With mBJ, we obtain for GaB2N2P (space group I-4m2) a hole conductivity effective mass (directional harmonic mean) of 0.447 m0.
Calculations on Na2KPS4 (space group I-42m) with r²SCAN+SOC yield a hole conductivity effective mass (directional harmonic mean) of 1.532 m0.
With TASK, we obtain for ordered CuAlSe0.5Te1.5 (space group C2) a hole conductivity effective mass (directional harmonic mean) of 0.426 m0.
With r²SCAN+D4, we obtain for SrCaCdI6 (space group P312) a hole conductivity effective mass (directional harmonic mean) of 0.815 m0 and a mixing energy relative to Ca2CdI6 and Sr2CdI6 in the P-31m structure of 1.565 meV/atom.
With DFT (PBEsol), we obtain for KNaPH (space group P3m1) a hole conductivity effective mass (directional harmonic mean) of 1.021 m0, a Voigt–Reuss–Hill shear modulus of 9.72 GPa, a modulus of elasticity (Hill average) of 24.92 GPa, a second-order elastic constant C11 of 47.50 GPa and a second-order elastic constant C12 of 19.41 GPa.
Calculations on Mg4SnSe5 (space group Immm) with DFT (PBEsol) yield a hole conductivity effective mass (directional harmonic mean) of 0.207 m0, a Voigt–Reuss–Hill shear modulus of 37.40 GPa, a modulus of elasticity (Hill average) of 93.35 GPa, an isotropic Poisson ratio (VRH) of 0.248 and a polycrystalline longitudinal elastic wave velocity v_l of 4.887 km/s.
Calculations on BaMg3Se4 (space group P63/mmc) with DFT (PBEsol) yield a hole conductivity effective mass (directional harmonic mean) of 0.311 m0, a Voigt–Reuss–Hill shear modulus of 32.34 GPa, a modulus of elasticity (Hill average) of 81.33 GPa, a second-order elastic constant C11 of 92.34 GPa and a second-order elastic constant C12 of 36.11 GPa.
With DFT (PBEsol), we obtain for LaTaN2O (space group Fmm2) a hole conductivity effective mass (directional harmonic mean) of 2.616 m0.